Calculated properties

formula	symmetry	case	theory	result
ThPd$_{3}$	Pm$\bar{3}$m, No. 221	temperature: 300	Boltzmann equation in r2SCAN	average relative linewidth ⟨Γ/ω⟩ at room temperature from the r2SCAN phonon Boltzmann equation 1.22 %; relative coherence contribution to the lattice thermal conductivity at room temperature (BTE, r2SCAN) 1.48 %
Sr3Ni4In4	I-43m	temperature: 300	Boltzmann equation in r2SCAN	average relative linewidth ⟨Γ/ω⟩ at room temperature from the r2SCAN phonon Boltzmann equation 1.95 %